DFT results

When the (010) surface of Nb2AsP (Imm2) (5.1 Å film) is calculated with GGA-PBE, the density of states within about 0.2 eV of the Fermi level is 0.895 states/eV per atom. When a neutral vacancy on the lithium sublattice (VLi) (2-fold site) in tetragonal Li$_6$O$_2$ClBr (P4/mmm) (30-atom supercell) is calculated with AM05, the net spin moment of the cell is 0.946 μB and the largest spin moment on one atom is 0.306 μB. We ran r²SCAN on orthorhombic MgZrNi$_2$In (Cmmm) and found that its density of states within about 0.4 eV of the Fermi level is 0.566 states/eV per atom. When rhombohedral TaNbC$_2$ (R$\bar{3}$m) is calculated with LDA, the density of states within about 0.2 eV of the Fermi level is 0.335 states/eV per atom and the mean Fermi velocity is 7.559 10⁵ m/s.